Compound  Theory  Remark  Static dielectric constant
Hf23.4Ba14.9O61.7 glass  DFT-r2SCAN  a learned potential made the glass  15.9
Hf–Y–O–N glass (25.3 at.% Hf, 12.4 at.% Y, 48.6 at.% O and 13.7 at.% N)  DFT-r2SCAN  a learned potential made the glass  20.3
Hf20.7Al6.9Zr4.8Si2.1O65.5 glass  DFT-r2SCAN  a learned potential made the glass  16.8
Si–Al–O–N glass (23.9 at.% Si, 16 at.% Al, 36.7 at.% O and 23.4 at.% N)  DFT-r2SCAN  a learned potential made the glass  7.14